Calculated properties

Formula; System; Theory; Remark; E_pot − E_pot(slab at rest, projectile at ∞) [eV]
pristine tungsten (100) surface; one impact of a neutral 25 eV He atom, incident along the normal, on a line that passes 1.27 Å from W at the top and 1.01 Å from W 1.5 Å below the top, slab at 0 K, at the moment of the greatest force on the projectile; PBEsol on r²SCAN geometries; "not checked against measurements; one trajectory, not a mean"; 23.27